First-principles data

r2SCAN+rVV10 run on orthorhombic (Pca2_1) Hf₀.₅Zr₀.₅O₂(001) ferroelectric capacitor with Au(111) electrodes at zero bias, 8 cation planes thick, ordered alloy, fcc Au strained to fit the film, abrupt single-domain model, polarization counted from cubic fluorite, polarized from bottom to top, with one O moved from the film's outermost layer into the electrode at the top interface, one per 79 Å², neutral cell (remark: not checked against measurements; an electrode reconstructed; the defect may be spread over several sites) finished: relaxed vacancy–Zr nearest-neighbor distance = 2.09 Å, relaxed vacancy–O nearest-neighbor distance = 1.76 Å, relaxed vacancy–Hf nearest-neighbor distance = 1.99 Å, relaxed vacancy–Au nearest-neighbor distance = 2.26 Å, relaxed d_min(O–Au) for the moved O = 2.11 Å